First-principles data

Task: estimate the r²SCAN result for Sc2PdGa (Pmma).
Answer: distance between the nearest scandium and palladium atoms 2.73 Å and distance between the nearest scandium and gallium atoms 2.85 Å

Q: What does r²SCAN+U give for RbFe(SO4)2 (P-3)?
A: The magnetic moment is 0.00 μ_B/atom.

Q: What does r²SCAN give for Sc6SbS5 (C2/m)?
A: The DOS(E_F) is 0.48 per eV per atom.

Q: What does r²SCAN+rVV10 give for NH4Gd(C2O4)2·H2O (P2/c)?
A: The average Bader volume of N is 18.3 Å3, the average Bader volume of H is 2.5 Å3, the average Bader volume of Gd is 13.6 Å3, the average Bader volume of C is 5.0 Å3 and the average Bader volume of O is 16.3 Å3.

Q: What does r²SCAN give for Tl2PaTaO8 (Cmmm)?
A: The computed energy gap is 2.08 eV.

Q: What does HSE06 give for K2NaTiF6 (Immm)?
A: The largest absolute integrated magnetization in any Ti atomic sphere is 0.72 Bohr magnetons.

Q: What does r²SCAN give for NaRuO3 (R-3)?
A: The average Bader volume of Na is 8.2 Å3, the average Bader volume of Ru is 10.1 Å3 and the average Bader volume of O is 14.3 Å3.

Q: What does r²SCAN give for BaAg4Sn (F-43m)?
A: The average Bader volume of Ba is 24.1 Å3, the average Bader volume of Ag is 20.6 Å3 and the average Bader volume of Sn is 29.8 Å3.

Task: estimate the r²SCAN+rVV10 result for GdTa6Cl18 (R-3).
Answer: effective density of states in the valence band at 300 K 2e+20 cm⁻³, energy separation to the next valence band of the same spin 1.19 eV and separation of the valence-band edges of the two spin channels 1.21 eV

Q: What does r²SCAN give for WCrAl2 (P4mm)?
A: The formation energy per atom is -0.06 eV per atom.

Q: What does r²SCAN give for Pd3Al (I4/mcm)?
A: The distance between the nearest palladium and aluminum atoms is 2.51 Å.

Task: estimate the r²SCAN result for Na2CdRh2O6 (C2/m).
Answer: magnetic moment 0.18 μ_B/atom

Q: What does r²SCAN give for La2MgPd3Ga4 (P-4m2)?
A: The interband contribution to ε_2 at 0.5 eV is 87, the interband contribution to ε_2 at 0.75 eV is 49, the interband contribution to ε_2 at 1 eV is 34, the interband contribution to ε_2 at 1.25 eV is 27, the interband contribution to ε_2 at 1.5 eV is 18 and the interband contribution to ε_2 at 2 eV is 13.

Q: What does r²SCAN give for CaRh2In (Fm-3m)?
A: The DOS(E_F) is 0.47 per eV per atom.

Q: What does r²SCAN give for Mn3CAs (Cmcm)?
A: The formation energy per atom is -0.19 eV per atom.

Q: What does r²SCAN give for K3AgZn2F9 (P-3m1)?
A: The formation energy per atom is -2.55 eV per atom.